With PBEsol, we obtain for ordered Pt<sub>2</sub>Ge<sub>0.75</sub>Si<sub>0.25</sub> (space group #25) a density of states N(E) averaged over approximately E<sub>F</sub> ± 0.4 eV of 0.437 states/eV per atom.

With GLLB-SC, we obtain for galena (lead(II) sulfide) (space group #225) a hole eff. mass (directional harmonic avg.) of 0.170 m_e. Measurements on it find a hole mass of 0.1 m_e (halite, density-of-states).

With WC, we obtain for body-centered cubic niobium metal a density of states N(E) averaged over approximately E<sub>F</sub> ± 0.2 eV of 1.484 states/eV per atom, an average Fermi velocity of 5.711 10⁵ m/s, a polycrystalline shear modulus in the Voigt-Reuss-Hill approximation of 27.62 GPa, a VRH Young's modulus of 78.86 GPa, a C11 of 261.1 GPa and a C12 of 142.0 GPa. In experiments on it, the shear modulus is 37.5 GPa (bcc, polycrystal, 298 K), the Young's modulus is 104.9 GPa (bcc, polycrystal, 298 K), the C11 is 246 GPa (single crystal, 298 K, adiabatic) and the C12 is 135 GPa (single crystal, 300 K).

Calculations on NaNO2 (space group Imm2) (-0.8% uniaxial strain along [010]) with CHGNet 0.3.0 (machine-learned potential) (remark: doubtful: it relaxed to a cell whose proportions differ from the given one's by over 8%; without LO-TO splitting) yield a highest optical phonon frequency at Γ of 1282 cm-1. In the lab, unstrained NaNO2 (ferroelectric, Imm2) shows a highest zone-centre phonon of 1320 cm⁻¹ (298 K, nu1 internal mode, A1; only TO frequencies listed).

With PET-OMat-S (machine-learned potential), we obtain for VPbO<sub>4</sub> (space group #65) (remark: not the ground state) an atomic volume of 12.4 Å³ per atom.

With PET-OMat-S (machine-learned potential), we obtain for NbCo<sub>2</sub>Ti (space group #123) a C44 of 70.02 GPa, a Poisson's ratio (Hill) of 0.346, a longitudinal sound velocity v<sub>l</sub> (polycrystalline) of 5.777 km/s, a transverse wave speed c<sub>T</sub> in a polycrystalline solid of 2.805 km/s and a Debye temperature from elastic constants of 393.1 K.

Calculations on ordered In<sub>0.75</sub>Ga<sub>0.25</sub>Se<sub>0.75</sub>S<sub>0.25</sub> (space group #156) (+1% biaxial strain in the (0001) plane, other dimensions held) with PBE+D3(BJ) yield an average electron effective mass of 0.07 m_e.

Calculations on VZrTi2Si8 (space group Amm2) with r2SCAN yield an E<sub>f</sub> of -0.48 eV atom⁻¹.

With optB88-vdW, we obtain for SnGeSeTe (space group Pmn21) (+2% uniaxial strain along [001], other dimensions held) a theoretical band gap of 0.70 eV.

With RPBE, we obtain for CoFe (space group #221) (+1% uniaxial strain along [111]) a density of states N(E) averaged over approximately E<sub>F</sub> ± 0.2 eV of 0.641 states/eV per atom, a DOS spin polarization near E<sub>F</sub> of -55.55 % and a largest local spin magnetic moment μ<sub>spin</sub> of 2.890 μB. When unstrained CoFe (Pm-3m) is measured, the ordered moment is 2.9 μB (for Fe, ordered alloy, neutron diffraction and magnetometer).

With MACE-MPA-0 (machine-learned potential), we obtain for NiPd (space group #221) (remark: doubtful: the cell is unstable against strain in DFT) a C11 of 145.5 GPa, a C12 of 174.5 GPa and a C44 of 111.8 GPa.

With GFN1-xTB (tight binding), we obtain for wurtzite gallium(III) nitride (+1% biaxial strain in the (0001) plane) a lowest zone-center optical phonon frequency (negative if imaginary) of 96.50 cm-1.

Calculations on ilmenite-type manganese metagermanate with rev-vdW-DF2+U yield an average electron effective mass of 0.31 m_e.

Calculations on TaNbO5 (space group P1) (P1 order with 67% unlike pairs) with SevenNet-l3i5 (machine-learned potential) (remark: doubtful: the cells may differ in a second way, such as a distortion that only some of them made, so their differences needn't come from the stated change) yield a configurational energy (Pm ordering taken as zero) of -7.032 meV per atom.

With PBE, we obtain for bismuth tantalate (BiTaO<sub>4</sub>) (space group #141) a total energy with respect to the Cmmm structure of -21.26 meV per atom.

With PBE+U, we obtain for Sr<sub>3</sub>MnIrO<sub>6</sub> (space group #167) an atomic volume of 14.2 Å³ per atom.

Calculations on Cr<sub>2</sub>OTeI<sub>2</sub> (space group #25) with LDA+U yield a density of states N(E) averaged over approximately E<sub>F</sub> ± 0.2 eV of 0.393 states/eV per atom, a DOS spin polarization near E<sub>F</sub> of 62.34 % and a largest local spin magnetic moment μ<sub>spin</sub> of 3.542 μB.

Calculations on Mg<sub>2</sub>Cd<sub>4</sub>S<sub>3</sub>Se<sub>3</sub> (space group #156) (at 4 GPa) with WC yield an average electron effective mass of 0.14 m_e.

Calculations on Cd<sub>6</sub>S<sub>5</sub>Se (space group #156) with r2SCAN yield an a of 4.192 angstrom, a unit-cell parameter c of 20.46 angstrom, a ρ of 4.872 g/cm^3 and an average nearest-neighbor distance of 2.556 angstrom.

Calculations on PbS2 (space group I4/mcm) (+0.5% biaxial strain in the (100) plane) with SevenNet-l3i5 (machine-learned potential) yield an atomic volume of 24.4 Å³ per atom.

With PBE, we obtain for KCuO (space group #123) a ρ of 3.311 g/cm^3, an average nearest-neighbor distance of 2.161 angstrom, an a of 4.057 angstrom, a unit-cell parameter c of 3.615 angstrom and a mean K-site bond distance (CN = 2) of 2.869 angstrom. In the lab, KCuO (KAgO type, I-4m2) shows a density of 3.27 g/cm³ (directly measured density).

With PET-OMat-S (machine-learned potential), we obtain for TiNb2Si6 (space group C222) an E<sub>f</sub> of -0.54 eV atom⁻¹.

With MS2, we obtain for Sb<sub>2</sub>CuSn (space group #225) (remark: doubtful: it includes the strain energy of another functional's geometry) an E<sub>f</sub> of 0.31 eV atom⁻¹.

With CHGNet 0.3.0 (machine-learned potential), we obtain for TiNbVN3 (space group P3m1) (+1.6% biaxial strain in the (11-20) plane, other dimensions held) an E(ε) − E(0) of 8.490 meV per atom and a mean in-plane stress σ<sub>∥</sub> (positive = tensile) of 8.221 GPa.

Calculations on ordered Cs<sub>0.5</sub>Rb<sub>1.5</sub>FBr (space group #139) with HSE06@PBE yield a theoretical E<sub>g</sub>^dir of 5.805 eV.

With GW (G0W0@PBE), we obtain for c-silicon a theoretical band gap of 1.18 eV. Experimentally, Si (Fd-3m) has a band gap of 1.11 eV (298 K).

Calculations on Ru<sub>2</sub>Pt (space group #12) (+4.5% shear strain between [001] and [010]) with r2SCAN yield an average nearest-neighbor distance of 2.604 angstrom, a smallest first-neighbour distance of platinum of 2.663 angstrom and a d<sub>max</sub> from Pt to its first coordination shell of 2.865 angstrom.

With PBEsol, we obtain for ordered LaAl<sub>0.5</sub>In<sub>0.5</sub>Ge<sub>0.5</sub>Si<sub>0.5</sub> (space group #44) (-0.75% uniaxial strain along [100]) a d<sub>max</sub> from Al to its first coordination shell of 2.441 angstrom and an average Poisson strain of 0.239 %.

With PET-OMat-S (machine-learned potential), we obtain for CdMnSe<sub>2</sub> (space group #160) (remark: not the ground state) an atomic volume of 27.8 Å³ per atom.

Calculations on WSiC<sub>2</sub> (space group #115) with r2SCAN yield an atomic volume of 11.8 Å³ per atom.

With PBEsol, we obtain for ScInO<sub>3</sub> (space group #155) (R32 order with 12% unlike pairs) a ρ of 5.666 g/cm^3, an average nearest-neighbor distance of 2.084 angstrom, an a of 5.417 angstrom and a unit-cell parameter c of 28.75 angstrom.

Calculations on TaCrP8 (space group C2) (-2% biaxial strain in the (001) plane) with PBEsol yield an atomic volume of 15.2 Å³ per atom.